Computed values

## InAlB2N4 (space group P3m1)
MACE-MPA-0 (machine-learned potential) results
elastic constant C44: 41.68 GPa
Poisson's ratio (Hill average): 0.353
Vickers hardness (empirical estimate): 10.47 GPa
longitudinal speed of sound in a polycrystal: 7.906 km/s
transverse speed of sound in a polycrystal: 3.768 km/s
elastic Debye temperature: 599.5 K

## CaTe2O5 (space group C2/c, monoclinic)
MS1 results
remark: doubtful
hole mass (harmonic mean over directions): 1.903 m_e

## Cu2SrGeS4 (space group I-42m, tetragonal), lattice fixed to that of CaCu2GeS4
DFT (PBEsol) results
onset of strong absorption (10 per μm): 2.042 eV
reflectance at 589 nm: 34.70 %
refractive index at 589 nm: 3.748
extinction coefficient at 589 nm: 0.643
refractive index at 193 nm: 2.369
extinction coefficient at 193 nm: 1.621

## L12 AgCu3 (space group Pm-3m, cubic)
HSE06 hybrid DFT results
volume: 13 Å³ per atom

## Ti3MoCo2Cu2 (space group P4mm)
SevenNet-l3i5 (machine-learned potential) results
volume: 14 Å³ per atom

## ordered chalcopyrite zinc tin diphosphide, +2% biaxial strain parallel to (110)
SG4 results
energy relative to the unstrained cell: 7.975 meV/atom
mean in-plane stress, positive in tension: 2.905 GPa

## Si3GeC4 (space group Cm), Cm order with 33% unlike pairs
r2SCAN meta-GGA results
energy relative to the Cm order with 42% unlike pairs: -0.831 meV/atom

## MnCu2 (space group P21/m)
DFT (PBEsol) results
energy of formation: 0.1 eV per atom

## FeMn (space group Cmmm, orthorhombic)
DFT (PBEsol) results
remark: doubtful
net moment: 0.0 μB per atom

## GaAl2WHf2 (space group C2/m, monoclinic)
PET-MAD-S 1.6 (machine-learned potential) results
volume: 17 Å³ per atom

## CoPtRu2Al4 (space group P4mm)
HSE03 results
density of states within about 0.2 eV of the Fermi level: 0.307 states/eV per atom

## caesium silver bismuth chloride double perovskite (space group Fm-3m, cubic), -1.5% biaxial strain parallel to (001)
SCAN+rVV10 results
hole mass (harmonic mean over directions): 0.418 m_e

## PdPtCo2 (space group P4/mmm, tetragonal), [001] axis strained uniaxially by +0.5%
HSE06 hybrid DFT results
net moment: 1.2 μB per atom

## TiCdSeO6 (space group P-31c, trigonal), lattice fixed to that of CdTiTeO6
r2SCAN meta-GGA results
hole mass (harmonic mean over directions): 1.841 m_e

## BaSeP2O8 (space group C2/m, monoclinic), -4.5% biaxial strain parallel to (001)
HSE06 hybrid DFT results
lattice constant a: 7.796 Å
lattice constant b: 4.992 Å
lattice constant c: 8.147 Å
density: 4.275 g/cm³
mean distance to the nearest neighbour: 1.658 Å
shortest distance from P to its first shell of neighbours: 1.507 Å

## AlIrNbLi (space group P-42m, tetragonal), -1.6% biaxial strain parallel to (100)
r2SCAN meta-GGA results
lattice constant c: 5.975 Å
density: 9.111 g/cm³
mean distance to the nearest neighbour: 2.607 Å
shortest distance from Al to its first shell of neighbours: 2.590 Å
longest distance from Al to its first shell of neighbours: 3.172 Å
strain normal to the (100) plane: 1.713 %

## TaHfBa2O6 (space group P4/mmm, tetragonal)
vdW-DF-C09 results
volume: 14 Å³ per atom

## SnGa4Se8 (space group R3m, rhombohedral)
PET-MAD-S 1.6 (machine-learned potential) results
elastic constant C11: 79.20 GPa
elastic constant C12: 48.45 GPa
elastic constant C13: 26.90 GPa
elastic constant C33: 102.1 GPa
elastic constant C44: 2.01 GPa

## Sn2Si5C (space group I-4), +3.6% biaxial strain in the (001) plane, other dimensions held
DFT (PBEsol) results
energy relative to the unstrained cell: 30.52 meV/atom
mean in-plane stress, positive in tension: 6.420 GPa

## NiMo2W2 (space group P1, triclinic)
PET-OMat-S (machine-learned potential) results
remark: without LO-TO splitting
top optical phonon: 227 cm⁻¹

## AlHg4Hf5 (space group P4/mmm, tetragonal), lattice fixed to that of Hf5Zn4Al
r2SCAN meta-GGA results
theoretical band gap: 0.0 eV

## HfPdSi (space group Pnma), +3% biaxial strain in the (001) plane, other dimensions held
PET-MAD-S 1.6 (machine-learned potential) results
energy relative to the unstrained cell: 32.28 meV/atom
mean in-plane stress, positive in tension: 10.17 GPa

## GaIn2KI4 (space group P2/m, monoclinic)
MN15 results
theoretical band gap: 3.1 eV

## ordered Ga0.625Al0.375As (space group Amm2, orthorhombic)
r2SCAN meta-GGA results
density: 4.680 g/cm³
mean distance to the nearest neighbour: 2.455 Å
lattice constant a: 4.012 Å
lattice constant b: 16.05 Å
lattice constant c: 11.34 Å
mean distance from the As site to its 4 nearest neighbours: 2.456 Å

## Ni2PbBr6 (space group P-31m, trigonal)
optB88-vdW+U results
net moment: 0.4 μB per atom

## BeSe2 (space group P6_3/mmc, hexagonal), at a pressure of 2 GPa
GFN1-xTB (tight binding) results
enthalpy relative to the Pnnm structure: 7.490 meV/atom

## ordered AlP0.5Sb0.5 (space group I-42d, tetragonal), [100] axis strained uniaxially by -0.8%
PET-OMat-S (machine-learned potential) results
energy relative to the unstrained cell: 0.319 meV/atom
uniaxial stress, positive in tension: -0.519 GPa

## Si2SO3 (space group P1, triclinic), P1-ordered, unlike-pair fraction 42%
r2SCAN meta-GGA results
energy relative to the C2 order with 54% unlike pairs: 11.58 meV/atom

## Ag3Ta (space group Fm-3m, cubic)
DFT (PBEsol) results
bulk modulus: 162 GPa

## β-SnS (space group Cmcm)
RPA@r²SCAN results
energy of formation: -0.6 eV per atom
experimental value: SnS (Pnma): formation enthalpy = -101.8 kJ/mol (298 K)

## ZnBeTe2 (space group P-4m2, tetragonal), +1.5% biaxial strain parallel to (001)
TASK results
theoretical band gap: 2.8 eV

## Nb12TiTa2 (space group I4/m, tetragonal), [001] axis strained uniaxially by -1.5%
HSE06 hybrid DFT results
theoretical band gap: 0.0 eV